DFT results

| crystal | symmetry | case | theory | remark | result |
|---|---|---|---|---|---|
| MgO | Fm-3m | La on Mg's site, charge +1, no free-carrier scattering, 1e20 defects/cm³ | PBEsol (partly with r2SCAN force constants) + T-matrix and Boltzmann transport | the same calculation in r2SCAN missed its lab check on dopants that give free carriers; the defect's scattering is probably a little low | lattice thermal conductivity at room temperature with a boundary scattering length of 20 nm 15.1 W/(m·K); lattice thermal conductivity at room temperature with a boundary scattering length of 100 nm 21.9 W/(m·K); lattice thermal conductivity at room temperature with a boundary scattering length of 1000 nm 27.8 W/(m·K) |
| gas-phase dissociative electron attachment e⁻ + HfMeCl2 → HfCl2⁻ + CH3 | - | - | r2SCAN-D4//ωB97X-D3(BJ) | not checked against measurements | thermochemical threshold at 0 K 1.95 eV |
| In-Ga-Zn oxide (amorphous, 1:3:6 metal atomic ratio) | - | Ga atom (bonded to 4 O; 3.78 Å from the defect) at an O vacancy holding one H (charge -1; as H on metal; the missing O was bonded to 1 Ga and 2 Zn; nearest metals Ga at 1.5 Å, Zn at 1.7 Å, Zn at 1.8 Å, Zn at 2.7 Å and Ga at 3.3 Å) | r²SCAN | not checked against measurements; a learned potential made the glass; metals trap two of the electrons, and in HSE06 such forms are almost never as stable as charge +1; without the cell's charged background, about 0.2 eV higher per unit of positive charge; with the core hole its sign may differ | initial-state Ga 1s core-level shift (CLS) from the mean Ga binding energy in the defect-free film -0.46 eV; Ga 1s binding energy shift without final-state effects, relative to the same atom in the absence of the defect 0.00 eV |
| Pca2₁ ZrO2 with 3.12% Be on cation sites, compensated by vacancies on 1.56% of O sites | - | (001) film at +2% biaxial strain, one quasi-random Zr31BeO63 cell, single domain, axis 1 the long one and 3 along the polarization as counted from fluorite | DFT-LDA | not checked against measurements | piezoelectric constant e33 -2.74 C/m²; piezoelectric constant e31 -2.04 C/m²; piezoelectric constant e32 -2.05 C/m²; piezoelectric constant e15 -0.10 C/m²; piezoelectric constant e24 0.61 C/m² |
| single H atom trapped in an O vacancy in low-density amorphous InGaZnO4 (5.24 g cm⁻³) | - | charge -1, with H bonded to Zn at 1.62 Å, Zn at 1.69 Å, and 2.60 Å from the nearest O | r²SCAN | a learned potential made the glass; this method's wavenumbers just missed their lab check | wavenumber of the stiffest harmonic H mode 1810 1/cm; Bader charge of the hydrogen atom -0.44 e |
| gaseous NbI4⁻ | - | triplet, anion of: niobium tetraiodide | PBE0-D3(BJ)//ωB97X-D3(BJ) | the singlet is spin-contaminated, so the true gap is probably about twice this | E_el(S = 0) − E_el(S = 1) 0.36 eV |
| monoclinic (P21/c) ZrO2 with Gd on 6.25% of the cation sites, Ce on 3.12% of the cation sites and compensating vacancies on 1.56% of the O sites | - | stress-free, one quasi-random Zr29Gd2CeO63 cell | r2SCAN+rVV10 | not checked against measurements | short lattice constant of the pseudocubic cell 5.160 Å; middle pseudocubic lattice parameter 5.254 Å; length of the longest pseudocubic cell edge 5.309 Å |
| cyclo[CH(SiCl3)CHCHCHCH] adsorbed on Ni-terminated δ-Ni2Si(100) (axes b < a < c) | - | - | optB88-vdW//rev-vdW-DF2 | the same calculation in rev-vdW-DF2 missed its lab check | E_ad (negative = bound) -2.18 eV; reaction energy of formation from gaseous HCl, SiH4, CH4 and H2 1.13 eV |